[HSE06 hybrid DFT] Th2Al2C3 (space group Pnnm), substitutional barium on the thorium site, 1 out of 8 (remark: doubtful: it includes the strain energy of another functional's geometry): substitution energy = 4.07 eV
[DFT (PBEsol)] ScTiNi4Al2 (space group Amm2): D(E) averaged from about 0.4 eV below to about 0.4 eV above EF = 0.734 states/eV per atom
[r2SCAN+D3(BJ)] rhombohedral cadmium metastannate, neutral cadmium-on-tin antisite defect, 40-site supercell, all Δμ = 0 relative to the elemental phases: defect formation energy = 5.38 eV
[r2SCAN+SOC] Sc2Pt9Zn (space group P4/mmm): D(E) averaged from about 0.4 eV below to about 0.4 eV above EF = 0.653 states/eV per atom
[HSE06 hybrid DFT] Ba2CaFeO6 (110) (space group Fm-3m), 11.5 Å thick layer: net magnetization = 0.40 μB/atom
[DFT-LDA] CaBiO2Cl (space group P21/m) (remark: doubtful: it includes the strain energy of another functional's geometry): E_form = -2.33 eV atom⁻¹
[r2SCAN+D3(BJ)-ATM] Ga3PAsSb (space group P3m1), neutral As vacancy (site 1 of 2), 36-atom cell, from the pure elements: defect formation energy = 3.67 eV
[rMS-RPBEl] CrFe2Pd8 (001) (space group C2/m), 11.6 Å thick layer (remark: not the ground state): vacuum work function = 4.23 eV
[HSE06 hybrid DFT] SrBiO3 (space group R-3): computed bandgap = 1.45 eV
[r2SCAN meta-GGA] AgAuGa2Se4 (space group I-4), Si substituting for Ga (site 1 of 2), 1 in 10: length of lattice vector a = 5.995 Å, lattice parameter c = 11.10 Å, average distance from the dopant site to its 4 nearest neighbors = 2.310 Å, relative change in mean atomic volume = 1.006 %
[HSE06 hybrid DFT] thortveitite-type scandium pyrogermanate, substitutional cobalt on the germanium site, 1 out of 8: computed max. energy gap near EF = 3.143 eV, computed electronic gap between occupied and empty levels = 3.143 eV, total magnetic moment per cell = 5 Bohr magnetons, largest local magnetic moment (spin contribution) = 3.220 Bohr magnetons
[MACE-MPA-0 (machine-learned potential)] MgZr2Ti (space group P4/mmm): lowest zone-center optical phonon frequency (negative if imaginary) = 103.3 cm^-1
[DFT-LDA] D024 TiPt3 (space group P63/mmc), substitutional cadmium on the platinum site (site 1 of 2), 1 out of 24 (remark: doubtful: it includes the strain energy of another functional's geometry): substitution energy = 1.28 eV
[DFT-LDA] PbSnO3 (lead metastannate) (space group C2/m), (100) surface plane, 18.8 Å thick layer (remark: doubtful: it includes the strain energy of another functional's geometry): surface energy = 0.46 J m-2
[DFT (PBEsol)] O'3-sodium nickel oxide (space group C2/m): net magnetization = 0.25 μB/atom
[r2SCAN meta-GGA] ordered AlP0.75As0.25 (space group Amm2), neutral phosphorus vacancy defect (site 1 of 4), 32-atom simulation cell: largest local magnetic moment (spin contribution) = 0.068 Bohr magnetons
[r2SCAN+SOC] AgGa6Sn (space group P4/mmm), substitutional gold on the silver site, 1 out of 4: substitution energy = -0.30 eV
[r2SCAN+rVV10] Ti3Ir2NiAl3 (space group P-62m) (remark: doubtful: the average over energy may be far from the value at the Fermi level itself, and can even change the other way): D(E) averaged from about 0.4 eV below to about 0.4 eV above EF = 0.377 states/eV per atom
[DFT (PBEsol)] Pt2Bi3Te (space group P-3), substitutional palladium on the platinum site (next to 6 Bi), 1 out of 12 (remark: doubtful): D(E) averaged from about 0.4 eV below to about 0.4 eV above EF = 0.461 states/eV per atom
[SG4] In5AlN5As (space group P1), substitutional cadmium on the indium site (site 3 of 5), 1 out of 10 (remark: doubtful: it includes the strain energy of another functional's geometry): substitution energy = 0.77 eV
[DFT (PBEsol)] Nb2WMo8 (space group C2/m): mean atomic volume = 15.7 Å^3/atom
[DFT (PBEsol)] Mn5Co2 (space group C2/c): computed bandgap = 0.00 eV
[MGGAC] SnZrBr6 (space group C2/m), two-dimensional (2D) nanosheet, 1-layer: mh* (harmonic average over directions) = 0.313 mₑ
[r2SCAN meta-GGA] InCuHfSe3 (space group Cmcm), substitutional cadmium on the indium site, 1 out of 6: length of lattice vector a = 3.820 Å, unit-cell edge length b = 14.33 Å, lattice parameter c = 10.10 Å, average distance from the dopant site to its 12 nearest neighbors = 3.454 Å, relative change in mean atomic volume = -1.260 %